{"compound": "benitoite-type BaSi₄O₉", "system": "neutral missing Ba atom, Ba-rich", "method": "r2SCAN meta-GGA", "unrelaxed formation energy [eV]": 11.84, "change of net moment [μB]": 0.0}
{"compound": "orthorhombic BaCaZnP₂", "space_group": "Cmc2₁", "system": "C atom occupying a P lattice site, Wyckoff position 4a (0, 0.16, 0.55)", "method": "r²SCAN+rVV10 with HSE06 band edges", "zero phonon line (electron capture at charge 0) [eV]": 0.68, "relaxation energy (electron capture at charge 0) [eV]": 0.30, "mean phonon energy (electron capture at charge 0) [meV]": 24, "lower bound on the Huang Rhys factor (electron capture at charge 0)": 12.2, "classical barrier to nonradiative capture (electron capture at charge 0) [eV]": 0.12, "emission peak if radiative (electron capture at charge 0) [eV]": 0.38}